Crystal, Case, Functional, Remark, Result
the aqueous cleavage of the Si-N bond of Si(NH2)3-NHCH3 (a cluster model of SiCN) by OH⁻, "3 further explicit waters, etchant at 1 mol/L, associative path", ωB97M-V/SMD//B3LYP-D4, this method missed its lab check, "Gibbs free energy of the reactant complex relative to the separated reactants at 25 °C 24.5 kJ/mol; G_rel of the 1st TS (forming Si–O bond, 25 °C, zero at separated reactants) 75.2 kJ/mol; free energy of intermediate 1 (adduct) at 25 °C with respect to the separated reactants 46.4 kJ/mol; G(INT2, adduct) − G(separated reactants) at 25 °C 26.8 kJ/mol; G(product complex) − G(separated reactants) at 25 °C -27.3 kJ/mol"
"free-standing HfO₂(111) (cubic P-43m parent phase, thickness of 5 cation layers)", "bare, held to its symmetry", r2SCAN+rVV10, not checked against measurements; keeps its phase only while its symmetry is held, average bond length d_avg of O coordinated to 3 metal atoms at the surface with higher E_vac 2.21 Å; mean atoms-in-molecules (AIM) charge per O atom bonded to 3 cations at the face whose vacuum level lies higher -1.35 e; average bond length d_avg of O coordinated to 4 metal atoms at the surface with higher E_vac 2.19 Å; mean atoms-in-molecules (AIM) charge per O atom bonded to 4 cations at the face whose vacuum level lies higher -1.34 e
bare W(110) surface, "Cl atom (bonded to 3 W of the surface; one of 2 alike) of reacted SiH2Cl2 (split into SiH2 (on W) and 2 × Cl (on W)), coverage 0.88 per nm²", r2SCAN on r2SCAN+rVV10 geometries, other products may be lower, "Q_Bader of Cl (ground state) -0.63 e; final-state partial charge on Cl from Bader analysis, including the charge of the core hole -0.13 e; core-hole-induced increase in the adsorbate's Bader electron count (overestimates CT) 0.56; initial-state Cl 2p3/2 CLS range over like atoms (max − min) 0.06 eV"
breaking of the Si-O bond in SiH₃-OH with HF₂⁻ as the aqueous etching species, "3 further explicit waters, etchant at 1 mol/L, associative path", r2SCAN-D4/SMD//B3LYP-D4, this method missed its lab check; the change with temperature is unreliable, per-bond log10 TST rate (rate in s⁻¹) for 1 M etchant at T = 80 °C 4.5